formula & system & theory & remark & result \\
\hline
ring-C6 adsorbed on Si-terminated IrSi(011) (axes b < a < c) & ring-C6: a ring of bare carbon atoms & rev-vdW-DF2 & - & q$_{ads}$ (Bader) -2.21 e; work function shift on adsorption at 1 adsorbate per 1.57 nm² 0.09 eV; highest harmonic vibrational frequency of the adsorbate 1312 cm-1 \\
single Sc atom on suspended single-layer GaS with one V_S in the top face & - & rev-vdW-DF2 on r²SCAN+rVV10 geometries & not checked against measurements; leaving the opening costs more & through-plane migration barrier across the sheet from the deepest site 2.16 eV \\